Simulation summary

Formula, Space group, System, Theory, "Shortest C–Al separation, defect charge -1 [angstrom]", Displacement of C from the lattice site in charge state -1 [angstrom]
Al2SbAs, P-4m2, "C on Sb's site, an ordered alloy", DFT-HSE06, 2.03, 0.01